DFT results

Crystal & Symmetry & Functional & Result \\
\hline
AlAs$_4$In$_6$P$_3$ & R3m, No. 160 & DFT-PBEsol & electronic density of states near the Fermi level (within about 0.4 eV) 0.443 states/eV per atom \\
ThSnSe3 & P21/m & DFT-r2SCAN & enthalpy of formation -1.36 eV atom⁻¹ \\
AlIn$_7$N$_8$ & Amm2, No. 38 & DFT-r2SCAN & calculated bandgap energy 0.26 eV \\
C$_3$SiVW & P3m1, No. 156 & PET-MAD-S 1.6 (machine-learned potential) & mean atomic volume 11.4 Å³/atom \\